| Crystal | Symmetry | Method | Volume [Å³ per atom] |
|---|---|---|---|
| MgZnAl | P-62m | r2SCAN meta-GGA | 17.4 |
| CaICl2 | P2/m | r2SCAN+rVV10 | 34.0 |
| Sr3Hg8Tl3Te2 | R-3m | r2SCAN+rVV10 | 29.5 |
| RhPd3Be4 | Im-3m | r2SCAN meta-GGA | 10.9 |
| LiPt2Ge | Fm-3m | r2SCAN meta-GGA | 13.8 |
| HfSnO3 | R3m | r2SCAN meta-GGA | 14.4 |
| As4Te5I2 | R-3m | r2SCAN+D4 | 30.8 |
| Nb4C3S | P3m1 | r2SCAN meta-GGA | 12.4 |